First-principles data

Formula	System	Functional	Remark	Activation barrier from an intermediate [eV]	ETS (relative to separated reactants) [eV]	Overall barrier height (greatest energy of any state above any preceding one, desorption steps included) [eV]
(101̄0)-oriented AlN with one Al–OH bond per surface Al and one N–H bond per surface N	etch step *Al + *OH + HCl(g) + H2O(g) → *Al-Cl + H2O(g) + H2O(g) (HCl turning OH into H2O, with H2O as the proton's relay), 0.93 nm² cell	HSE06-D3(BJ)//r²SCAN+rVV10	not checked against measurements; a higher saddle may lie on the way; the saddle covers only a later part of the step; the surface is metastable, as it has a lower form	0.63	-0.73	1.10